First-principles data

At the DFT-r2SCAN level, the Co_{i} defect in monoclinic hafnia (P21/c, no. 14) (lowest-energy configuration for each charge state) (remark: not checked against measurements) shows a relaxation volume for q = +2, EF at the VBM of 5.4 Å^3 and a charge-state +2 relaxation volume, Fermi level pinned to the conduction band edge of 7.2 Å^3. According to DD-r2SCAN, the S_{Si} defect in 4H-silicon carbide (lowest-energy configuration for each charge state) (remark: the same atoms are lower as another defect; not checked against measurements) has a relaxation volume for q = +1, EF at the VBM of 1.8 Å^3, a charge-state +1 relaxation volume, Fermi level pinned to the conduction band edge of 2.3 Å^3, a linear strain dependence of the formation energy under in-plane biaxial tension on (001), defect charge +1, Fermi level pinned at the valence band edge of -132 meV/%, a strain derivative of the defect formation energy for uniaxial stress along [100] (tensile strain positive), charge state +1, EF at the VBM, minimum over defect orientations of -87 meV/% and a formation energy change per unit tensile strain under [100] uniaxial stress, highest value over orientations, q = +1, EF at the valence band maximum of 16 meV/%. At the DD-r2SCAN level, the Co_{Si} defect in c-silicon (lowest-energy configuration for each charge state) shows a relaxation volume in charge state 0 of -5.1 Å^3, a (dE_f/dε_∥)_min over orientations, (001) biaxial strain, tension positive, q = 0 of -7 meV/%, a largest (most positive or least negative) strain derivative of the formation energy among defect orientations, (001) biaxial tension, q = 0 of 134 meV/%, a lowest slope of formation energy vs. tensile strain among defect orientations, uniaxial stress along [110], charge 0 of -3 meV/% and a maximum ∂E_form/∂ε over orientations, uniaxial tension along [110] with lateral relaxation, charge state 0 of 63 meV/%.